Computed values

We ran TASK on an O vacancy with added N near the interface of monoclinic HfO2(001) on amorphous SiO2 (2.5 Å into the monoclinic HfO2 from interface 1) (remark: one site in one model; the same calculation in HSE06 missed its lab check) and found that its ε(+2/-1) − E_VBM (monoclinic HfO₂) is 1.31 eV.